Calculated properties

Task: estimate the ωB97M-V//ωB97X-D3(BJ) result for gaseous InCl3(NMe3) (name: trichloro(trimethylamine)indium).
Answer: N 2p share of the orbital emptied by vertical ionization 43 %, Cl 3p share of the orbital emptied by vertical ionization 32 %, H 1s share of the orbital emptied by vertical ionization 14 %, C 2p share of the orbital emptied by vertical ionization 7 % and root-mean-square radius of the orbital emptied by vertical ionization 2.3 Å

Q: What does ωB97M-V//ωB97X-D3(BJ) give for gaseous GeCl3(NSi2H6) (name: trichloro(disilylamino)germane)?
A: The N 2p share of the orbital emptied by vertical ionization is 64 %, the H 1s share of the orbital emptied by vertical ionization is 25 %, the Cl 3p share of the orbital emptied by vertical ionization is 6 % and the root-mean-square radius of the orbital emptied by vertical ionization is 1.9 Å.

Task: estimate the ωB97M-V//ωB97X-D3(BJ) result for gaseous ZnEt(NHtBu) (name: (tert-butylamido)(ethyl)zinc).
Answer: N 2p share of the orbital emptied by vertical ionization 82 %, C 2p share of the orbital emptied by vertical ionization 9 % and root-mean-square radius of the orbital emptied by vertical ionization 1.5 Å

Q: What does ωB97M-V//ωB97X-D3(BJ) give for gaseous InCl2(NMe2) (name: dichloro(dimethylamido)indium)?
A: The N 2p share of the orbital emptied by vertical ionization is 72 %, the H 1s share of the orbital emptied by vertical ionization is 18 % and the root-mean-square radius of the orbital emptied by vertical ionization is 1.5 Å.

Task: estimate the ωB97M-V//ωB97X-D3(BJ) result for gaseous HfF4(NHMe2) (name: (dimethylamine)tetrafluorohafnium).
Answer: N 2p share of the orbital emptied by vertical ionization 56 %, H 1s share of the orbital emptied by vertical ionization 18 %, C 2p share of the orbital emptied by vertical ionization 10 %, F 2p share of the orbital emptied by vertical ionization 8 % and root-mean-square radius of the orbital emptied by vertical ionization 1.8 Å

Task: estimate the ωB97M-V//ωB97X-D3(BJ) result for gaseous N2H2 (name: diazene).
Answer: N 2p share of the orbital emptied by vertical ionization 74 %, N 2s share of the orbital emptied by vertical ionization 16 %, H 1s share of the orbital emptied by vertical ionization 6 % and root-mean-square radius of the orbital emptied by vertical ionization 1.3 Å

Q: What does ωB97M-V//ωB97X-D3(BJ) give for gaseous HNsBu2 (name: di-sec-butylamine)?
A: The N 2p share of the orbital emptied by vertical ionization is 70 %, the C 2p share of the orbital emptied by vertical ionization is 15 %, the H 1s share of the orbital emptied by vertical ionization is 8 % and the root-mean-square radius of the orbital emptied by vertical ionization is 1.5 Å.

Q: What does ωB97M-V//ωB97X-D3(BJ) give for gaseous AlCl2(NMe2) (name: dichloro(dimethylamido)aluminium)?
A: The N 2p share of the orbital emptied by vertical ionization is 70 %, the H 1s share of the orbital emptied by vertical ionization is 18 %, the C 2p share of the orbital emptied by vertical ionization is 4 % and the root-mean-square radius of the orbital emptied by vertical ionization is 1.5 Å.

Task: estimate the ωB97M-V//ωB97X-D3(BJ) result for gaseous NHF2 (name: difluoroamine).
Answer: N 2p share of the orbital emptied by vertical ionization 47 %, F 2p share of the orbital emptied by vertical ionization 39 %, N 2s share of the orbital emptied by vertical ionization 10 % and root-mean-square radius of the orbital emptied by vertical ionization 1.2 Å

Q: What does ωB97M-V//ωB97X-D3(BJ) give for gaseous SnCl3(NSi2H6) (name: trichloro(disilylamido)tin)?
A: The N 2p share of the orbital emptied by vertical ionization is 66 %, the H 1s share of the orbital emptied by vertical ionization is 26 % and the root-mean-square radius of the orbital emptied by vertical ionization is 1.9 Å.

Task: estimate the ωB97M-V//ωB97X-D3(BJ) result for gaseous ZnMe(NHMe) (name: methyl(methylamido)zinc).
Answer: N 2p share of the orbital emptied by vertical ionization 84 %, H 1s share of the orbital emptied by vertical ionization 10 % and root-mean-square radius of the orbital emptied by vertical ionization 1.4 Å

Task: estimate the ωB97M-V//ωB97X-D3(BJ) result for gaseous NC4H8 (name: the neutral radical of the pyrrolidino ligand).
Answer: N 2p share of the orbital emptied by vertical ionization 72 %, H 1s share of the orbital emptied by vertical ionization 20 %, C 2p share of the orbital emptied by vertical ionization 7 % and root-mean-square radius of the orbital emptied by vertical ionization 1.4 Å